Simulation summary

crystal  case  theory  remark  G_ads (harmonic), 10 Pa, 200 °C [eV]  G_ads (harmonic), 10 Pa, 300 °C [eV]  G_ads (harmonic), 10 Pa, 400 °C [eV]
CH3CCH adsorbed on Ru(10-15)  -  r2SCAN+rVV10//rev-vdW-DF2  the same calculation in rev-vdW-DF2 missed its lab check on binding energies  -2.33  -2.07  -1.81
Ti(N(CH3)2)2Cl2 adsorbed on Al-terminated γ-TiAl(110)  -  rev-vdW-DF2  this method missed its lab check on binding energies  -0.54  -0.18  0.18
surface-bound Ir(C2H4)2(acac) on Ir(211)  acac: acetylacetonate  optB88-vdW//rev-vdW-DF2  the same calculation in rev-vdW-DF2 missed its lab check on binding energies  -1.57  -1.24  -0.91
C2H6 surface species on tetragonal MoSi2(110) with Mo and Si in the outermost layer  -  r2SCAN+rVV10//rev-vdW-DF2  the same calculation in rev-vdW-DF2 missed its lab check on binding energies  0.62  0.82  1.02
adsorbed NHNH on W(110)  -  r2SCAN+rVV10//rev-vdW-DF2  the same calculation in rev-vdW-DF2 missed its lab check on binding energies  -2.93  -2.66  -2.40
SiBr4 on the Si/Ti-terminated C54 TiSi2(131) surface (a < b < c setting)  -  rev-vdW-DF2  this method missed its lab check on binding energies; a pose with a barely broken bond is lower; some starts fell apart, so it may be short-lived  0.21  0.44  0.67
NH3 surface species on a CoSi2(111) slab with silicon termination  -  rev-vdW-DF2  this method missed its lab check on binding energies  0.28  0.50  0.71
adsorbed CH2CCHC(CH2)OH on Mo(111)  -  rev-vdW-DF2  this method missed its lab check on binding energies  -2.48  -2.16  -1.85
Al(MeCp) adsorbed on Al/Sc-terminated Al3Sc(111)  -  optB88-vdW//rev-vdW-DF2  the same calculation in rev-vdW-DF2 missed its lab check on binding energies  -0.53  -0.27  -0.02
Ru(CO)4 on CsCl-type RuSi(110) terminated by both Ru and Si  -  RPBE//rev-vdW-DF2  the same calculation in rev-vdW-DF2 missed its lab check on binding energies  -0.44  -0.15  0.13
SiF4 adsorbate on the silicon-terminated (112) face of tetragonal-phase WSi2  -  rev-vdW-DF2  this method missed its lab check on binding energies  0.86  1.07  1.27
AlClI2 surface species on an Al3Ti(110) slab with aluminum termination  -  rev-vdW-DF2  this method missed its lab check on binding energies; some starts fell apart, so it may be short-lived  -0.96  -0.69  -0.42